First-principles data

HSE06 run on m-HfO2, substitutional Mn impurity at the Hf site, charge 0, spin 3/2, about C1 symmetry, nucleus: Mn with 6 O at 1.84 to 2.16 Å, part of the defect and with the most spin finished: ∫(ρ↑ − ρ↓) dV over the atom's Voronoi cell = 3.101 electrons, s-orbital spin population in the atom's PAW sphere = 0.019 electrons, l = 1 component of the spin population in the atom's PAW sphere = 0.027 electrons, d contribution to the site's PAW-sphere spin magnetisation = 3.044 electrons
CCSD(T)//ωB97X-D3(BJ) run on the gas-phase dissociative ionization e⁻ + Hf(NMe2)(OH)2 → Hf(OH)2 + NMe2⁺ + 2 e⁻ (remark: not checked against measurements; a ground state's spin is unsure; the ion is taken intact, though it has a lower isomer) finished: 0 K thermochemical threshold energy = 12.64 eV